We ran DFT-r2SCAN on CaLuS2 (R-3m) and found that its theoretical band gap Eg is 0.00 eV.